| formula | case | functional | remark | C_Q(¹⁷O) [MHz] | electric field gradient asymmetry parameter |
|---|---|---|---|---|---|
| amorphous InGaZnO4 of low density (4.75 g/cm³) | O atom (bonded to 2 In, 1 Ga and 1 Zn; 3.23 Å from the defect) at an O vacancy (charge 0; the missing O was bonded to 2 Ga and 1 Zn; nearest metals Ga at 2.1 Å, Ga at 2.4 Å, Zn at 2.6 Å, In at 3.6 Å and In at 3.6 Å) | r²SCAN | such values missed their lab check; a learned potential made the glass | -2.58 | 0.28 |